Sc6CoGa5 in Cmmm by DFT-r2SCAN => average Sc Bader charge 1.41 e, average Co Bader charge -1.23 e, average Ga Bader charge -1.44 e
Ba3NpF10 in Cmcm by r²SCAN+U => number of 2p electrons per fluorine atom in filled states 5.7, occupied F 2p band centre relative to the VBM -3.18 eV
Cs2Rb2BeAs2 in R-3m by r²SCAN+rVV10 => VB1–VB2 splitting 0.23 eV
RbAsCl6 in F-43m by r²SCAN+rVV10 => electron band mass 0.53 m_e
W2GaSi3 in P4mm by DFT-r2SCAN => number of 3p electrons per silicon atom in filled states 2.7, silicon 3p band centre (filled states only, Fermi level at zero) -4.36 eV
Sr2Zn3GaSn4 in P-4m2 by DFT-r2SCAN => average QTAIM atomic volume of Sr 21.0 Å3, average QTAIM atomic volume of Zn 19.8 Å3, average QTAIM atomic volume of Ga 22.1 Å3, average QTAIM atomic volume of Sn 31.1 Å3
NH4Zn4(NH3)(PO4)3 in P-1 by DFT-r2SCAN => VB1–VB2 splitting 0.01 eV
Sr4Mn3O10 in I4/mmm by DFT-HSE06 => theoretical minimum direct band gap 1.94 eV